Simulation summary

Ir2Zn2Ga (P4/mbm) was studied in DFT (r2SCAN), where its width of the hyperbolic region equals 0.97 eV and its avg. Im ε$_{inter}$ for λ from 800 to 2500 nm equals 10.
Within DFT (r2SCAN), V4Si2CN (P-3m1) is found to have a width of the hyperbolic region of 0.00 eV and an avg. Im ε$_{inter}$ for λ from 800 to 2500 nm of 43.